Simulation summary

formula	symmetry	case	method	remark	density of states within about 0.4 eV of the Fermi level [states/eV per atom]
Ag$_2$AuBiCa$_4$	R$\bar{3}$m, #166	-	SOGGA	-	0.518
AsCu$_5$Pt$_6$	Immm, #71	-	BEEF-vdW	-	0.452
A15 Nb3Si	Pm-3n	-	DFT (r2SCAN)	-	1.047
C$_4$Nb$_2$Ti$_3$	C2/m, #12	-	HISS	-	0.266
CaYIn6	P4/mmm	-	DFT (PBEsol)	-	0.462
GaSc$_2$Zn	P4/mmm, #123	Sn on the Ga site (Sn$_{Ga}$), 1 in 8	hybrid DFT (HSE06)	-	0.446
Au$_3$Cu	Pmmn, #59	-	HSE12s	-	0.231
Pt$_3$Se$_{10}$SnZr	P3m1, #156	As on the Se site (As$_{Se}$) (site 7 of 10), 1 in 30	r2SCAN+D3(BJ)	-	0.160
InNb$_3$	Pm$\bar{3}$n, #223	Pd on the In site (Pd$_{In}$), 1 in 8	HISS	-	0.861
ordered RhGe$_{0.75}$Si$_{0.25}$	Pm, #6	Al on the Ge site (Al$_{Ge}$) (site 3 of 3), 1 in 12	r2SCAN+SOC	-	0.406
CuInO$_3$	R3m, #160	-	HSEsol	-	0.079
C$_3$Hf$_7$	R$\bar{3}$m, #166	-	optB88-vdW	-	0.608
AsPtY	P6$_3$/mmc, #194	Ca on the Y site (Ca$_{Y}$) (site 2 of 2), 25% Ca	WC	-	0.342
ZrCo3Si2	P6/mmm	Ge substituting for Si, 1 in 12	DFT (r2SCAN)	-	0.567
B$_4$CoFe$_2$La$_2$Pt	C222, #21	-	r2SCAN+rVV10	doubtful: the average over energy may be far from the value at the Fermi level itself, and can even change the other way	0.432
Nb$_2$Ru	P$\bar{3}$m1, #164	-	r2SCAN+SOC	-	0.525